First-principles data

- CaIrSi (P4/nmm), spin-orbit: if heavy: the Boltzmann equation for a metal (on r2SCAN's electron-phonon coupling, with PBEsol's spin-orbit correction) electron-phonon resistivity ρe-ph at T = 300 K 27.14 μΩ·cm, r2SCAN electron-phonon resistivity at 300 K in the lowest-resistivity direction, including any SOC correction 27.13 μΩ·cm, r2SCAN electrical resistivity anisotropy ratio (max/min, including any SOC correction) 1.00, 300 K mean free path of conduction electrons 7.1 nm, Drude momentum relaxation time of electrons at 300 K in r2SCAN, with any spin-orbit coupling correction included 13.6 fs, 300 K resistivity of 8-nm-wide square nanowires from r2SCAN, corrected for spin-orbit interaction where applicable 44.8 μΩ·cm
- MnCo3 (Fm-3m): phonons alone in PBEsol, with the spins held in order, at 300 K electron-phonon resistivity ρe-ph at T = 300 K 10.37 μΩ·cm, phonon-limited electron MFP at 300 K 19.5 nm
- Sc3As2Te (P-3m1), spin-orbit: if heavy: the Boltzmann equation for a metal (on r2SCAN's electron-phonon coupling, with PBEsol's spin-orbit correction) electron-phonon resistivity ρe-ph at T = 300 K 19.54 μΩ·cm, r2SCAN electron-phonon resistivity at 300 K in the lowest-resistivity direction, including any SOC correction 14.84 μΩ·cm, r2SCAN electrical resistivity anisotropy ratio (max/min, including any SOC correction) 3.60, r2SCAN electron mean free path at 300 K, including any spin-orbit correction 14.0 nm, Drude momentum relaxation time of electrons at 300 K in r2SCAN, with any spin-orbit coupling correction included 24.2 fs, 300 K resistivity of 8-nm-wide square nanowires from r2SCAN, corrected for spin-orbit interaction where applicable 37.1 μΩ·cm
- LiTi3C2O2 (R-3m), spin-orbit: if heavy: phonons alone in r2SCAN, at 300 K electron-phonon resistivity ρe-ph at T = 300 K 16.64 μΩ·cm, r2SCAN electron mean free path at 300 K, including any spin-orbit correction 12.9 nm
- Zr2CO (R-3m), spin-orbit: if heavy: phonons alone in r2SCAN, at 300 K electron-phonon resistivity ρe-ph at T = 300 K 16.91 μΩ·cm, r2SCAN electron mean free path at 300 K, including any spin-orbit correction 7.6 nm
- CuBe (Pm-3m), spin-orbit: if heavy: phonons alone in r2SCAN, at 300 K electron-phonon resistivity ρe-ph at T = 300 K 3.89 μΩ·cm, r2SCAN electron mean free path at 300 K, including any spin-orbit correction 17.0 nm
- TiMn2B4 (Immm): phonons alone in PBEsol, with the spins held in order, at 300 K electron-phonon resistivity ρe-ph at T = 300 K 18.03 μΩ·cm, phonon-limited electron MFP at 300 K 8.6 nm
- Fe3Co2Al (P-3m1): phonons alone in PBEsol, with the spins held in order, at 300 K electron-phonon resistivity ρe-ph at T = 300 K 12.76 μΩ·cm, phonon-limited electron MFP at 300 K 17.4 nm